Crystal  System  Method  Remark  Et − Ev (+2/+1), 4H-SiC [eV]
near-interface V_O for SiO2 on polar 4H-SiC faces, model 3  0.8 Å from interface 1 on the amorphous SiO2 side, Si-face (0001) 4H-SiC/SiO2 interface, bonded to 2 Si atoms  TASK  one site in one model; a metastable level in HSE06; the same calculation in HSE06 missed its lab check  0.23